Simulation summary

Compound  Symmetry  System  Method  Remark  Result
CuCd2GaTe4  I-42m  -  r2SCAN+rVV10  without LO-TO splitting  highest-frequency Γ mode without LO–TO splitting 195 1/cm
RhSb2  P21/c  holes  HSE06 + SOC  -  thermopower at 600 K for a doping level of 1e+18 cm⁻³ 42 uV/K; thermopower at 600 K for a doping level of 1e+19 cm⁻³ 143 uV/K; thermopower at 600 K for a doping level of 1e+20 cm⁻³ 192 uV/K; thermopower at 600 K for a doping level of 1e+21 cm⁻³ 79 uV/K